DFT results

a-Al2O3 with an OH site density of 7.2 sites/nm², reaction O-H* + WF6 → O-WF5* + HF at a full inhibitor layer of acetic acid (bound by AcOH + OH* → C2H3O2* + H2O; 5.4 per nm²), less one molecule per cell,, 1.11 nm² surface unit cell / rev-vdW-DF2//r²SCAN+rVV10 (remark: not checked against measurements; one patch of a glass that a learned potential made; the reference layer relaxed to a lower form; the slab has a lower form) / transition-state energy (relative to the separated reactants) 1.33 eV / activation barrier (from the adsorbed state) 1.70 eV / shift of the transition-state energy by the inhibitor (inhibited less uninhibited surface, each at its best site) 1.80 eV / reaction energy (from the separated reactants to the adsorbed products) 0.88 eV / reaction energy (from the separated reactants to the separated products) 0.54 eV
CH2CHCH adsorbed on Ir(211) / rev-vdW-DF2 / shortest bond from adsorbate C to surface Ir 2.01 Å / C-H bond length within the adsorbate 1.10 Å / longest C-C bond length within the adsorbate 1.49 Å
gas-phase dissociative electron attachment e⁻ + NbO(OMe) → NbO⁻ + OCH3 / PBE0-D3(BJ)//ωB97X-D3(BJ) (remark: not checked against measurements) / thermochemical threshold energy at 0 K 3.04 eV
(In, Y)-codoped w-AlN with In on 8.33% and Y on 8.33% of cation sites, zero stress, one Al40In4Y4N48 special quasirandom structure (SQS) / r²SCAN+rVV10 (remark: this method missed its lab check) / electromechanical coupling kt² 7.4 %
O-deficient, Mn-doped monoclinic ZrO2 (P21/c), 9.38% of cation sites holding Mn and 4.69% of O sites empty for charge neutrality, zero stress, one Zr29Mn3O61 special quasirandom structure (SQS) / LDA (remark: not checked against measurements) / calculated band gap (counting any defect levels) 0.58 eV
oxygen vacancy (V_O) close to the interface between amorphous Y2O3 and amorphous SiO2, 0.7 Å into the amorphous Y2O3 from interface 1, total charge +1, reaction: H in the O vacancy → the vacancy + H on a nearby anion / r2SCAN (remark: one path at one site in one model; not checked against measurements) / forward barrier 2.85 eV
dissociation of adsorbed CO into adsorbed C and O atoms on the Al/Ni-terminated NiAl(110) surface / rev-vdW-DF2 / C-O distance in the transition state (breaking bond) 1.81 Å / magnitude of the transition state's imaginary frequency (rigid slab) 441 cm-1 / net Bader charge on the adsorbate in the transition state -2.38 e / zero-point correction to the forward barrier -0.06 eV
(101)-oriented alpha-cristobalite SiO2 with 4.9 Q3 Si-OH surface sites per nm², band of the bend of OH bonded to Si (4 modes per cell) at the reacting site after the step O-H* + SiMe3Cl → O-SiMe2Cl* + CH4, 1.6 nm² supercell / r²SCAN+rVV10 (remark: such values missed their lab check in r2SCAN+rVV10; the product may have lower forms) / harmonic wavenumber (intensity-weighted mean) 890 cm-1 / harmonic wavenumber with D in place of H 656 cm-1
CH4 on an unpassivated Ge(100) wafer surface, p(2×2) with buckled dimers, molecular adsorption, coverage 0.78 nm⁻² / r²SCAN+rVV10 / shortest nonbonded distance from adsorbate C to surface Ge 3.26 Å / largest change in C-H bond length on adsorption 0.002 Å
free pair of neutral indium and osmium atoms, lowest-lying state found, central collision (b = 0), energy in the centre-of-mass frame / scalar-relativistic PBE0 (remark: not checked against measurements) / distance of closest approach (at 300 eV) 0.987 Å / distance of closest approach (at 1000 eV) 0.744 Å / distance of closest approach (at 3000 eV) 0.548 Å
gas-phase reaction PH2(tBu) + H2O → PH(tBu)(OH) + H2 / transition-state theory on ωB97M-V//PBE0-D3(BJ) (remark: not checked against measurements; the barrier from the reactants' complex may be much higher) / log10 of the rate per molecule in s⁻¹ under 100 Pa of the co-reactant (200 °C) -26.0 / log10 of the rate per molecule in s⁻¹ under 100 Pa of the co-reactant (300 °C) -21.1 / log10 of the rate per molecule in s⁻¹ under 100 Pa of the co-reactant (400 °C) -17.6
free pair of neutral carbon and rhodium atoms, lowest state found, referenced to the free atoms / scalar-relativistic MP2 (remark: not checked against measurements) / interaction energy (0.45 Å apart) 749.9 eV / interaction energy (0.5 Å apart) 556.8 eV / interaction energy (0.6 Å apart) 316.4 eV / interaction energy (0.7 Å apart) 175.2 eV / interaction energy (0.8 Å apart) 94.00 eV / interaction energy (0.9 Å apart) 48.93 eV
Mo (Im-3m), randomly placed Al atoms on Mo sites, 12.0 per 100 lattice sites / PBEsol / typical distance from Al to the nearest Al 2.93 Å / typical distance from Al to the nearest Mo 2.70 Å / typical distance from Mo to the nearest Mo 2.65 Å
amorphous InGaO_x (In/Ga = 1/5), O atom (bonded to 1 In and 2 Ga; 3.31 Å from the defect) at an O vacancy holding one H (charge -1; as H on metal; the missing O was bonded to 3 Ga; nearest metals Ga at 1.6 Å, In at 1.8 Å, Ga at 2.1 Å, Ga at 3.1 Å and Ga at 3.4 Å) / LAK on r²SCAN geometries (remark: such values missed their lab check; a learned potential made the glass; metals trap two of the electrons, and in HSE06 such forms are almost never as stable as charge +1) / quadrupole coupling C_Q of ¹⁷O 4.63 MHz
amorphous InGaZnO4 quenched at 270 K/ps, O atom (bonded to 1 Ga and 2 Zn; 2.78 Å from the defect) at interstitial H (charge -1; as H on metal; nearest metals Ga at 1.6 Å, Ga at 2.0 Å, In at 2.6 Å, Zn at 3.5 Å and Zn at 3.5 Å) / r2SCAN (remark: such values missed their lab check; a learned potential made the glass; usually not the lowest form at this charge) / quadrupole coupling C_Q of ¹⁷O 5.25 MHz / field-gradient asymmetry η 0.73
a Si dangling bond (backed by two N and one O) near the interface of Si2N2O on Si(001), 3.5 Å into the amorphous Si2N2O from interface 1, total charge 0, reaction: Si• + H2O → Si-OH + H / r²SCAN+rVV10 + transition-state theory with a kT/h prefactor (remark: one path at one site in one model; the released atom ends up bonded, not free; not checked against measurements) / log10 of the zero-point-corrected forward rate per second (at 125 °C) 0.9 / log10 of the zero-point-corrected forward rate per second (at 400 °C) 6.0 / log10 of the zero-point-corrected reverse rate per second (at 125 °C) -2.6 / log10 of the zero-point-corrected reverse rate per second (at 400 °C) 4.0
an adlayer of CH on Si-terminated NiSi2(111), 1.15 nm² cell / optB88-vdW//rev-vdW-DF2 (remark: not checked against measurements) / mean formation energy per adsorbate (0.9 per nm², against CH4(g) and H2(g)) 1.80 eV
AsH3 on an otherwise clean W(110) surface, molecular adsorption, coverage 0.88 nm⁻² / vdW-DF2 (remark: at best metastable, as a reacted form is lower in r2SCAN+rVV10) / shortest bond from adsorbate As to surface W 2.73 Å
In-Ga-Zn oxide (amorphous, 5:1:3 metal atomic ratio), In atom (bonded to 6 O; 2.79 Å from the defect) at interstitial H (charge +1; as a hydroxyl; nearest metals Zn at 2.4 Å, In at 2.5 Å, In at 2.8 Å, In at 3.0 Å and In at 3.1 Å) / HSE06 on r²SCAN geometries (remark: such values missed their lab check, which had only other elements; a learned potential made the glass) / quadrupole coupling C_Q of ¹¹⁵In 199 MHz
free pair of neutral beryllium and neon atoms, lowest-lying state found, unrestricted orbitals / scalar-relativistic Hartree-Fock (remark: unlike r2SCAN's) / net number of unpaired spins (0.07 Å apart) 2 / net number of unpaired spins (0.15 Å apart) 2 / net number of unpaired spins (0.45 Å apart) 2
HfO2/SiO2 bilayer on (001)-oriented Si0.75Ge0.25 epitaxially strained to the Si lattice, Si atom (bonded to 2 Si at 2.39 to 2.45 Å and 1 Ge at 2.46 Å; 0.0 Å from the defect's centre; 0.1 Å into the Si0.75Ge0.25 from the Si0.75Ge0.25/SiO2 interface at the channel's upper face) at a Si dangling bond (backed by two Si and one Ge) (charge -1; 0.1 Å into the Si0.75Ge0.25 from the Si0.75Ge0.25/SiO2 interface at the channel's upper face) in a stack / PBEsol ΔSCF on HSE06 geometries (remark: atoms' shifts narrowly missed their lab check; one small model of the interface; the alloy is an ordered stand-in; the frozen core made Si's shifts 12% too large in test molecules) / core-level Si 2p binding-energy shift (relative to the same atom without the defect) -1.16 eV / initial-state part of the Si 2p shift (relative to the same atom without the defect) -0.96 eV / final-state (screening) part of the Si 2p shift (relative to the same atom without the defect) -0.20 eV
protonolysis reaction TiCl4(g) + HCOOH(g) → Ti(HCOO)Cl3(g) + HCl(g) / ωB97M-V//ωB97X-D3(BJ) (remark: this method missed its lab check on transition metals' reaction enthalpies) / reaction enthalpy at 298 K 17.6 kJ/mol / Gibbs energy of reaction at 100 °C and 1 bar 21.2 kJ/mol / Gibbs energy of reaction at 200 °C and 1 bar 22.3 kJ/mol / Gibbs energy of reaction at 300 °C and 1 bar 23.2 kJ/mol / Gibbs energy of reaction at 400 °C and 1 bar 24.1 kJ/mol
electron-impact fragmentation of TiCl(NH2)2 gas into the cation Ti(NH2)2⁺ and the atomic anion Cl⁻ / PBE0-D3(BJ)//ωB97X-D3(BJ) (remark: not checked against measurements) / thermochemical threshold energy at 0 K 7.82 eV
a Ga dangling bond (backed by two As and one O) with added F near the interface of Al2O3 on cation-terminated In0.5Ga0.5As(001), 0.3 Å into the In0.5Ga0.5As from interface 2, the lower cation-terminated (001) face of In0.5Ga0.5As against Al2O3 / HSE06 (remark: one site in one model; shallow levels aren't counted; a lower structure may be missing; the passivant also bonds to other atoms) / stable charge across the gap of In0.5Ga0.5As 0.00 e
gas-phase ligand exchange Ru(Me-amd)2(CO)2 + SiH2Cl2 → Ru(Me-amd)Cl(CO)2 + SiH2ClN(C(CH3)(NCH3))(CH3), Me-amd: N,N'-dimethylacetamidinate / PW6B95-D3(BJ)//ωB97X-D3(BJ) (remark: not checked against measurements; the saddle lies below the separated products) / activation enthalpy at 298 K (from separated reactants, singlet path) 5.7 kJ/mol
otherwise clean GaN(11-20) surface, reaction CH3* + H* → CH4(g) (recombinative desorption) at two bonded surface atoms (Ga-CH3 and N-H), surface cell area 1.14 nm² / r²SCAN+rVV10 / Bader charge of the reacting N atom at the transition state -1.59 e / Bader charge of the reacting Ga atom at the transition state 1.64 e / Bader charge of the reacting H atom at the transition state 0.36 e / Bader charge of the reacting C atom at the transition state -0.46 e
monoclinic HfO2 (No. 14), Al_Hf center, charge state -1, free-carrier scattering neglected, defect concentration 1 × 10²⁰ cm⁻³, directionally averaged / PBEsol (partly with r²SCAN force constants) + T-matrix and Boltzmann transport (remark: the same calculation in r2SCAN missed its lab check on dopants that give free carriers; the host's anharmonic force constants fit less well than usual) / lattice thermal conductivity at 300 K (with only the defect's mass change) 12.3 W/(m K)
clean Si(100)-p(2×2) surface with asymmetric dimers, surface Si atom (bonded to 3 Si, and to O of the adsorbate; 0.4 Å below the adsorbate-free surface's top heavy atom) beside reacted W(CO)6 (split into C5O5W (on Si) and CO (on Si)), θ = 0.85 nm⁻² / r²SCAN ΔSCF on r²SCAN+rVV10 geometries (remark: its lab check passed, but had no case like this; other products may be lower) / core-level Si 2p3/2 binding energy (from the vacuum level of the adsorbate-free surface, calibrated to one measured line) 105.22 eV / core-level Si 2p3/2 binding-energy shift (relative to the substrate's own line) 0.97 eV / initial-state part of the Si 2p3/2 shift (relative to the substrate's own line) 0.88 eV / final-state (screening) part of the Si 2p3/2 shift (relative to the substrate's own line) 0.09 eV
acid attack by aqueous H3O⁺ on the silicon nitride model cluster Si(NH2)2F-NHSiH3 with hydrolysis of its Si–N bond, 1 further explicit water, etchant at 1 mol/L, an alternative to the lowest path found, associative path / PBE0-D3(BJ)/SMD//B3LYP-D4 (remark: this method missed its lab check; with so few waters the separated reactants lie too high, so the etchant seems too reactive; ωB97M-V's Si-N barriers are far below those from measured etch rates) / Gibbs energy barrier at 25 °C (largest rise from the reactants or any minimum reached first) 73.6 kJ/mol
V_O defect in amorphous In-Ga oxide, In/Ga = 1/2, simulation cell of 180 atoms, sample ID 6 / HISS (remark: a learned potential made the glass; not checked against measurements) / transition level below conduction band (+2/0, between each charge's most stable site) 0.15 eV
In-Ga-Zn oxide (amorphous, 1:2:1 metal atomic ratio), O atom (neighbours Ga at 1.91 Å (which has 3 O), Zn at 1.97 Å (4 O), Zn at 2.04 Å (4 O), In at 2.47 Å (6 O); 3.07 Å from the defect) at an O vacancy (charge +1; the missing O was bonded to 1 In and 2 Ga; nearest metals Ga at 1.6 Å, Ga at 2.8 Å, In at 2.8 Å, In at 2.9 Å and Zn at 3.2 Å) / HSE06 on r²SCAN geometries (remark: a learned potential made the glass; this form is never the stable one in HSE06) / net s spin on the atom (in its PAW sphere) 0.005 electrons / net p spin on the atom (in its PAW sphere) 0.050 electrons
gas-phase reaction InH2 → InH + H / a collision-limit estimate on ωB97M-V//PBE0-D3(BJ) (remark: not checked against measurements) / log10 of an upper bound on the high-pressure rate constant in s⁻¹ (200 °C) -1.0 / log10 of an upper bound on the high-pressure rate constant in s⁻¹ (300 °C) 1.8 / log10 of an upper bound on the high-pressure rate constant in s⁻¹ (400 °C) 3.8